DFT results

At the HSE06 hybrid DFT level, chalcopyrite CuInSe2 in I-42d shows a calculated largest energy gap near the Fermi level of 0.776 eV and a calculated occupied-unoccupied gap of 0.776 eV. Experiment gives it a band gap of 0.98 eV (chalcopyrite).
According to HSE06 hybrid DFT, Na at the Ga position (Na_{Ga}) in 3C-gallium(III) phosphide (with 12.5% sodium) has a calculated largest energy gap near the Fermi level of 1.797 eV and a calculated occupied-unoccupied gap of 1.797 eV. When undoped GaP (zinc-blende, F-43m) is measured, the band gap is 2.3 eV (indirect).